Calculated properties

- ZnO (zinc oxide), (Cu_Zn–F_O) defect complex, charge +1, spin 1/2, about Cs symmetry, nucleus: Zn with 4 O at 1.96 to 1.97 Å, 3.32 Å from the atom with the most spin, mean of 2 alike: PBEsol on HSE06 geometries (remark: the isotropic part lacks core polarization) isotropic hyperfine coupling constant of ⁶⁷Zn -1.80 MHz, ⁶⁷Zn anisotropic hyperfine constant b (A∥ = a + 2b) 0.48 MHz